Ga4 Na8 Ni3 [P4/nmm] by r2SCAN+rVV10 => solar absorptance of a flat surface 23 %, LSPR quality factor −ε′/ε″ (λ = 555 nm) 1.71, reflectance at 555 nm 69 %, daylight transmittance at a film thickness of 10 nm 65 %, reflectance difference between polarizations at 555 nm 6 points, ratio of the two largest principal plasma energies (smaller/larger) 1